{"formula": "lanthanum indium hydride La₂InH₂", "sg": "#139", "xc": "r2SCAN+rVV10", "modulus of rigidity (G) [GPa]": 26, "E [GPa]": 67}
{"formula": "BaAgC4", "sg": "P6/mmm", "xc": "r2SCAN+rVV10", "modulus of rigidity (G) [GPa]": 53, "E [GPa]": 132}
{"formula": "mercury cadmium fluoride HgCd₂F₆", "sg": "#71", "xc": "r2SCAN+rVV10", "modulus of rigidity (G) [GPa]": 30, "E [GPa]": 84}
{"formula": "Mg5Ta4O15", "sg": "P3", "xc": "r²SCAN", "modulus of rigidity (G) [GPa]": 43, "E [GPa]": 121}
{"formula": "zirconium tin oxide ZrSnO₄", "sg": "#13", "xc": "r²SCAN", "modulus of rigidity (G) [GPa]": 79, "E [GPa]": 208}
{"formula": "Sc₃SiB₆", "sg": "#51", "xc": "r²SCAN", "modulus of rigidity (G) [GPa]": 162, "E [GPa]": 372}
{"formula": "Al₇Zn₁₆Ag₇Tl₂Te₃₂", "sg": "#8", "xc": "r²SCAN", "modulus of rigidity (G) [GPa]": 19, "E [GPa]": 51}
{"formula": "Co₈Ge₃As₅", "sg": "#6", "xc": "r²SCAN", "modulus of rigidity (G) [GPa]": 104, "E [GPa]": 260}
{"formula": "lithium copper indium sulfide LiCuIn₂S₄", "sg": "#82", "xc": "r2SCAN+rVV10", "modulus of rigidity (G) [GPa]": 22, "E [GPa]": 58}
{"formula": "Sn₃Nb₃Ti₉C₈As₃", "sg": "#6", "xc": "GGA-PBEsol", "modulus of rigidity (G) [GPa]": 50, "E [GPa]": 134}
{"formula": "Hf-Ni-Pb compound HfNiPb", "sg": "#216", "xc": "r²SCAN", "modulus of rigidity (G) [GPa]": 74, "E [GPa]": 186}
{"formula": "iron indium tin oxide FeIn₂SnO₆", "sg": "#73", "xc": "r2SCAN+U", "modulus of rigidity (G) [GPa]": 67, "E [GPa]": 178}
{"formula": "barium niobium silicide Ba₂NbSi₂", "sg": "#72", "xc": "r2SCAN+rVV10", "modulus of rigidity (G) [GPa]": 17, "E [GPa]": 44}
{"formula": "Al₂Ga₂CdSiSb₆", "sg": "#122", "xc": "r2SCAN+rVV10", "modulus of rigidity (G) [GPa]": 31, "E [GPa]": 78}
{"formula": "wurtzite BeO", "sg": "#186", "xc": "r2SCAN+U", "modulus of rigidity (G) [GPa]": 167, "E [GPa]": 402, "measured": "shear modulus = 162 GPa, Young's modulus = 300 GPa (ceramic, sintered)"}
{"formula": "In3GeO6", "sg": "Cmc21", "xc": "r²SCAN", "modulus of rigidity (G) [GPa]": 46, "E [GPa]": 125}